First-principles data

Zr3Rh2PdZn3 [P-62m]; r2SCAN meta-GGA; resistivity temperature coefficient α at 300 K 0.35 % per K; specific electrical resistance at 77 K 13 μΩ cm; 8 nm wire resistivity at 300 K along the best of three axes 52 μΩ cm; electronic mean free path λ at T = 300 K weighted by contribution to the current 2.6 nm; transport relaxation time τtr (Drude model, 300 K) 6.0 fs; electronic part of the thermal conductivity at 300 K derived from the electrical resistivity via the W–F law 11 W m-1 K-1
SrPd5 [P6/mmm]; r2SCAN meta-GGA; resistivity temperature coefficient α at 300 K 0.35 % per K; specific electrical resistance at 77 K 4.1 μΩ cm; 8 nm wire resistivity at 300 K along the best of three axes 23 μΩ cm; electronic mean free path λ at T = 300 K weighted by contribution to the current 6.3 nm; transport relaxation time τtr (Drude model, 300 K) 11 fs; electronic part of the thermal conductivity at 300 K derived from the electrical resistivity via the W–F law 36 W m-1 K-1
Ta3B4 [Immm]; PBEsol+SOC; resistivity temperature coefficient α at 300 K 0.44 % per K; specific electrical resistance at 77 K 1.1 μΩ cm; 8 nm wire resistivity at 300 K along the best of three axes 20 μΩ cm; electronic mean free path λ at T = 300 K weighted by contribution to the current 11 nm; transport relaxation time τtr (Drude model, 300 K) 14 fs; electronic part of the thermal conductivity at 300 K derived from the electrical resistivity via the W–F law 69 W m-1 K-1
LaRhIr [Imma]; r2SCAN meta-GGA; resistivity temperature coefficient α at 300 K 0.35 % per K; specific electrical resistance at 77 K 7.5 μΩ cm; 8 nm wire resistivity at 300 K along the best of three axes 60 μΩ cm; electronic mean free path λ at T = 300 K weighted by contribution to the current 6.5 nm; transport relaxation time τtr (Drude model, 300 K) 13 fs; electronic part of the thermal conductivity at 300 K derived from the electrical resistivity via the W–F law 19 W m-1 K-1
Nb2CAs MAX phase; r2SCAN meta-GGA; resistivity temperature coefficient α at 300 K 0.41 % per K; specific electrical resistance at 77 K 1.8 μΩ cm; 8 nm wire resistivity at 300 K along the best of three axes 26 μΩ cm; electronic mean free path λ at T = 300 K weighted by contribution to the current 7.3 nm; transport relaxation time τtr (Drude model, 300 K) 10 fs; electronic part of the thermal conductivity at 300 K derived from the electrical resistivity via the W–F law 41 W m-1 K-1
ZrSiS [P4/nmm]; r2SCAN meta-GGA; resistivity temperature coefficient α at 300 K 0.42 % per K; specific electrical resistance at 77 K 1.4 μΩ cm; 8 nm wire resistivity at 300 K along the best of three axes 62 μΩ cm; electronic mean free path λ at T = 300 K weighted by contribution to the current 27 nm; transport relaxation time τtr (Drude model, 300 K) 40 fs; electronic part of the thermal conductivity at 300 K derived from the electrical resistivity via the W–F law 38 W m-1 K-1
HfZrC2 [P4/mmm]; PBEsol+SOC; resistivity temperature coefficient α at 300 K 0.52 % per K; specific electrical resistance at 77 K 0.99 μΩ cm; 8 nm wire resistivity at 300 K along the best of three axes 46 μΩ cm; electronic mean free path λ at T = 300 K weighted by contribution to the current 24 nm; transport relaxation time τtr (Drude model, 300 K) 31 fs; electronic part of the thermal conductivity at 300 K derived from the electrical resistivity via the W–F law 46 W m-1 K-1
TiB [Pnma]; r2SCAN meta-GGA; resistivity temperature coefficient α at 300 K 0.47 % per K; specific electrical resistance at 77 K 0.73 μΩ cm; 8 nm wire resistivity at 300 K along the best of three axes 15 μΩ cm; electronic mean free path λ at T = 300 K weighted by contribution to the current 7.3 nm; transport relaxation time τtr (Drude model, 300 K) 15 fs; electronic part of the thermal conductivity at 300 K derived from the electrical resistivity via the W–F law 46 W m-1 K-1
Zr3O [P6322]; r2SCAN meta-GGA; resistivity temperature coefficient α at 300 K 0.37 % per K; specific electrical resistance at 77 K 17 μΩ cm; 8 nm wire resistivity at 300 K along the best of three axes 72 μΩ cm; electronic mean free path λ at T = 300 K weighted by contribution to the current 2.3 nm; transport relaxation time τtr (Drude model, 300 K) 7.3 fs; electronic part of the thermal conductivity at 300 K derived from the electrical resistivity via the W–F law 6.6 W m-1 K-1
ScNiGe [Pnma]; r2SCAN meta-GGA; resistivity temperature coefficient α at 300 K 0.37 % per K; specific electrical resistance at 77 K 4.9 μΩ cm; 8 nm wire resistivity at 300 K along the best of three axes 32 μΩ cm; electronic mean free path λ at T = 300 K weighted by contribution to the current 5.8 nm; transport relaxation time τtr (Drude model, 300 K) 12 fs; electronic part of the thermal conductivity at 300 K derived from the electrical resistivity via the W–F law 22 W m-1 K-1
Pd6AlSe2 [I4mm]; r2SCAN meta-GGA; resistivity temperature coefficient α at 300 K 0.34 % per K; specific electrical resistance at 77 K 17 μΩ cm; 8 nm wire resistivity at 300 K along the best of three axes 77 μΩ cm; electronic mean free path λ at T = 300 K weighted by contribution to the current 3.2 nm; transport relaxation time τtr (Drude model, 300 K) 7.2 fs; electronic part of the thermal conductivity at 300 K derived from the electrical resistivity via the W–F law 9.2 W m-1 K-1
B2 TaW; r2SCAN meta-GGA; resistivity temperature coefficient α at 300 K 0.36 % per K; specific electrical resistance at 77 K 1.0 μΩ cm; 8 nm wire resistivity at 300 K along the best of three axes 16 μΩ cm; electronic mean free path λ at T = 300 K weighted by contribution to the current 11 nm; transport relaxation time τtr (Drude model, 300 K) 11 fs; electronic part of the thermal conductivity at 300 K derived from the electrical resistivity via the W–F law 110 W m-1 K-1